DFT (r2SCAN) gives the Σ5 (210)[001] symmetric tilt GB in CsCl-type RuAl with Ru on Al sites (solute coverage 2.51 atoms/nm²) a shortest Ru–Ru interatomic distance of 2.57 Å, a shortest Ru–Al interatomic distance of 2.72 Å and an expansion normal to the boundary relative to the clean boundary of 0.02 Å.